formula & system & method & remark & result \\
\hline
α-GaN & Mg–Ca complex (MgGa–CaGa), charge 0, spin 1, about C1 symmetry, nucleus: Ga with 4 N at 1.93 to 1.94 Å, 1.93 Å from the atom with the most spin & DD-PBE0 on HSE06 geometries & - & ⁶⁹Ga quadrupole coupling constant 12.4 MHz; site spin magnetisation (Voronoi-cell integration) -0.006 electrons \\
monoclinic Ga$_{2}$O$_{3}$ & vacancy–C complex (VO–CO), charge -1, spin 1/2, on the O site with 3 Ga at a mean 1.91 Å and the O site with 4 Ga at a mean 2.01 Å, about Cs symmetry, nucleus: Ga with 3 O at 1.86 to 1.89 Å, with the most spin & HSE06 hybrid DFT & this charge is never the stable one & ⁶⁹Ga quadrupole coupling constant -7.94 MHz; EFG asymmetry parameter η 0.80; site spin magnetisation (Voronoi-cell integration) 0.531 electrons; s-projected spin magnetization within the atom's PAW sphere 0.164 electrons; local p-channel spin population (PAW-sphere projection) 0.137 electrons; d-projected spin magnetization within the atom's PAW sphere 0.004 electrons \\